Compound & Space group & System & measured & Functional & Remark & Ionization potential (IP) [eV] \\
\hline
BN & F-43m & (110) surface, 11.5 Å film & - & r2SCAN & - & 6.89 \\
TlGaSeTe & R3m & 2D slab, 1L & - & PBE+D3(BJ) & doubtful & 6.11 \\
ScFeCl$_{6}$ & R3 & 2D slab, 1L & - & HSEsol & - & 8.83 \\
(010)-oriented ordered Mg$_{0.2}$Cd$_{0.8}$S$_{0.2}$Te$_{0.8}$ surface & Cm & 9.1 Å thick film & - & r2SCAN & - & 5.79 \\
MgSiO3 & - & (100) film, about 12 Å thick (on the ordered crystal's own axes) & - & HSEsol & - & 9.08 \\
(001)-oriented SnGe$_{2}$ surface & C2/m & 10.8 Å thick hydrogen-passivated film & - & PBEsol & - & 4.54 \\
CuPt-ordered In2AsSb & R3m & (11-20) surface, 4.5 Å film & - & PBEsol & - & 4.96 \\
MoSeTe & Cm & 2D slab, 2 layers thick & - & HSE06@PBE & doubtful & 4.93 \\
BiSbSTe$_{2}$ & R3m & 2D slab, 2 layers thick & - & revPBE+D3 & doubtful & 6.13 \\
(11$\bar{2}$0)-oriented Ca$_{3}$SSe$_{2}$ surface & P$\bar{6}$m2 & 6.1 Å thick film & - & HSE06@PBE & - & 5.12 \\
SrCaTi2O6 & I-42m & (100) surface, 10.8 Å film & - & PBEsol & - & 6.33 \\
(111)-oriented antifluorite Li$_{2}$Te surface & - & 11.3 Å thick film & - & r²SCAN+D3(BJ) & - & 4.81 \\
(0001)-oriented trigonal Te surface & - & 17.9 Å thick film & Te (P3121): ionisation energy 4.9 eV (sum of gap and electron affinity) & PBE & - & 5.05 \\
(110)-oriented zinc-blende SnC surface & F$\bar{4}$3m & 5.3 Å thick hydrogen-passivated film & - & HSE06@PBE & - & 5.15 \\
InGa5P6 & Cm & (010) surface, 17.5 Å film & - & PBE+D3 & - & 5.22 \\
2H-SiC & P63mc & (10-10) surface, 13.3 Å film, hydrogen-capped & - & PBEsol & - & 4.92 \\